formula  symmetry  functional  remark  excess enthalpy over a mechanical mixture of P-1 KLi4NbO5 and P-1 KLi4TaO5 [meV per atom]
triclinic K2Li8NbO10Ta  P1  MS2  doubtful: it includes the strain energy of another functional's geometry  -0.067